DFT results

Calculations on R3m InGaZnO$_{4}$ with Nb substituted for 6.25% of the Ga atoms (7.7×10²⁰ cm⁻³) (gallium and zinc occupying different crystal layers, neutral dopant superlattice, r2SCAN cell parameters of the undoped host, site symmetry m (C$_{s}$), SOC excluded) with r²SCAN (remark: not checked against measurements) yield a computed band gap of the pristine host of 1.746 eV.
With r²SCAN, we obtain for Ga-doped polar orthorhombic Hf$_{0.75}$Zr$_{0.25}$O$_{2}$ (Pca2₁) with Ga on 6.25% of cation sites and charge-compensating vacancies on 1.56% of O sites (no applied stress, one SQS realization with cell contents Hf$_{23}$Zr$_{7}$Ga$_{2}$O$_{63}$) an ε$_{r}$^S (static, mean) of 23.8, a low-frequency dielectric constant along [100], the long axis, at constant strain of 19.9, an ε$_{22}$(0), electronic plus ionic, at fixed strain of 24.9 and a static k value along the polar c axis at fixed strain of 26.5.
Calculations on an O atom (bonded to 1 Ga and 2 Zn; 3.16 Å from the defect) at an O vacancy holding one H (charge +1; as H on metal; the missing O was bonded to 3 Ga; nearest metals Ga at 1.8 Å, Ga at 2.0 Å, Ga at 2.3 Å, Zn at 3.2 Å and Ga at 3.3 Å) in amorphous GaZnO_x (Ga/Zn = 2/1) with r²SCAN (remark: such values missed their lab check; a learned potential made the glass) yield a NQCC C_Q for ¹⁷O of -4.11 MHz and a quadrupole asymmetry parameter η of 0.61.
Calculations on a shorted capacitor of wurtzite AlN (0001) between SrO-ended SrRuO3(001) electrodes (8 cation planes thick, cubic perovskite SrRuO3 strained to fit the film, abrupt single-domain model) with PBEsol on r2SCAN+rVV10 geometries (remark: not checked against measurements; an electrode reconstructed; carriers spilled into the film in r2SCAN+rVV10, so barriers and fields reflect a pinned band edge, not the interface) yield a normal component of the electric field within the film (negative if directed against the polarisation) of -26.5 MV/cm.
Calculations on the gas-phase dissociative ionization e⁻ + Ge(OH)(OiPr) → Ge(OiPr)⁺ + OH + 2 e⁻ with r2SCAN-D4//ωB97X-D3(BJ) (remark: not checked against measurements) yield a reaction threshold energy from thermochemistry at 0 K of 10.78 eV.
With DD-PBE0, we obtain for the O-site Cl dopant in low-density a-InGaZnO$_{4}$ (4.75 g/cc) (where the host O had one 1.82 Å bond to Ga and two bonds to In of 2.06 and 2.11 Å) (remark: a learned potential made the glass; not checked against measurements; one site in one model; the ion has left its site, so it's more like an interstitial near a neutral vacancy; a lower form of another sort isn't counted) a transition level (+/-) below E$_{c}$ of 0.59 eV.
Calculations on gaseous MoOCl(NMe2)⁻ (doublet, anion of: chloro(dimethylamido)oxomolybdenum) with ωB97X-D3(BJ) yield a zero point energy (ZPE) of 2.307 eV.
Calculations on the gas-phase reaction TaCl3(NMe2)2 → TaCl3(NMe2) + NMe2 with ωB97M-V//PBE0-D3(BJ) (remark: not checked against measurements) yield a bond dissociation energy at 298 K (as an enthalpy) of 288.0 kJ/mol, a reaction Gibbs free energy at 298 K and 1 bar of 229 kJ/mol, a reaction Gibbs free energy at 500 K and 1 bar of 189 kJ/mol and a reaction Gibbs free energy at 700 K and 1 bar of 150 kJ/mol.
Calculations on the recoil ejection of SiF from the surface of Si(100)-2×1 fully covered by F-Si-Si-F dimers (kick 25° from the outward normal at a random open azimuth to the group SiF as a whole, which has 3 Si-Si bonds to the surface and whose Si lies 1.51 Å below the highest atom, 1.18 nm² cell at 0 K, one trajectory after a recoil of 8.762 eV) with r2SCAN molecular dynamics yield a strongest force attracting the SiF species back towards the surface of 4.23 eV/Å, a vertical displacement of SiF at maximum force of 1.00 Å, a SiF desorption angle, measured from the normal as it comes clear of 53 °, an in-plane translational energy of SiF on leaving the surface of 0.66 eV, a rovibrational kinetic energy of SiF as it clears the surface of 0.28 eV and a slab kinetic energy as SiF clears the surface of 1.02 eV.
With CCSD(T) with measured sublimation enthalpies and rev-vdW-DF2's formation energy of the solid, we obtain for the reaction Ta((CH3)3CN)(N(CH3)2)3(g) + 3 [Al(CH3)2Cl]2(g) → Al3Ta(s) + 3 Al(CH3)Cl2(g) + CH3C(CH2)CH3(g) + 3 CH3NCH2(g) + 3/2 C2H4(g) + HCN(g) + 2 H2(g) + 5 CH4(g) a ΔH_298K for the reaction of 8.30 eV.
With transition-state theory on rev-vdW-DF2//r2SCAN+rVV10, we obtain for the reaction Hf(NMe2)4 → Hf(NMe2)3* + NMe2* (Hf(NMe2)4 = tetrakis(dimethylamido)hafnium) at a full inhibitor layer of butyl(dimethylamino)dimethylsilane (bound by SiMe2(nBu)(NMe2) → SiC8H20N* + ½ H2; 2.0 per nm²), less one molecule per cell, on clean tungsten (110) surface (lateral cell area 1.48 nm², under 10 Pa of gas) (remark: not checked against measurements; from a constrained structure, not a true saddle; the product can fall back, so it assumes a further step that takes 1 s; the top may be a constrained point on the way into the layer; with estimated vibrations) a base-10 logarithm of the per-site net rate in s⁻¹ at 150 °C, assuming no competing reactions of -4.0, a base-10 logarithm of the per-site net rate in s⁻¹ at 250 °C, assuming no competing reactions of -6.7 and a base-10 logarithm of the per-site net rate in s⁻¹ at 350 °C, assuming no competing reactions of -8.8.
With rev-vdW-DF2, we obtain for solid C20H34Ge2N4 (SMILES CC[N]1[Ge][N](CC)c2cc3c(cc21)[N](CC(C)(C)C)[Ge][N]3CC(C)(C)C) (molecular crystal in the P21/c structure, primitive cell of 4 formula units) a ρ of 1.461 g/cc and a lattice constant along the unique axis of 5.991 Å.
Calculations on a substitutional cobalt impurity at the aluminum site in α-alumina (chemical potentials referenced to the elemental phases) with HSE (remark: a hybrid suits this metal reservoir poorly; not checked against measurements) yield a formation energy with the Fermi level at midgap of 3.85 eV, an equilibrium charge state for a mid-gap Fermi level of -1 e, a defect formation energy of the +1 charge state for E$_{F}$ at the valence band edge of 3.57 eV, a defect formation energy of the 0 charge state for E$_{F}$ at the valence band edge of 4.68 eV, a defect formation energy of the -1 charge state for E$_{F}$ at the valence band edge of 7.91 eV and a defect formation energy of the -2 charge state for E$_{F}$ at the valence band edge of 14.75 eV.
Calculations on Al on Zr's site next to interstitial H in HfZrO4 (space group Pc) (polar orthorhombic phase, Hf and Zr in alternate (001) planes, charge 0, atom: Al with 6 O at 1.88 to 2.02 Å, part of the defect) with r²SCAN yield a net Bader charge on Al in the ground state of 2.52 e.
Calculations on H_i point defect near the interface of a-Al$_{2}$O$_{3}$ on a-SiO$_{2}$ (depth of 0.3 Å in amorphous SiO$_{2}$ from interface 2, 1 O neighbor(s) in charge state +1, 1 Al neighbor(s) in charge state -1) with HSE (remark: one site in one model; the H stays a proton, with its electrons on the stack's own atoms; this method missed its lab check) yield an isotropic 29Si hyperfine parameter at the most spin-polarized atom in charge state 0 of -1227.8 MHz.
With HISS, we obtain for interstitial C in wurtzite AlN (space group P63mc) (net spin 0 μB at charge +4 and 1 μB at charge +3) (remark: one charge is never the lowest (negative U); the same atoms are lower as another defect; an unsure charge correction) a ΔQ (+4/+3) of 1.53 amu^½ Å and a ΔR$_{max}$ between charge states +4 and +3 of 0.21 Å.